* BAl$_3$As$_4$ [P$\bar{4}$3m]: PW91 (remark: doubtful: it includes the strain energy of another functional's geometry) ΔE vs. Amm2 order -22.84 meV/atom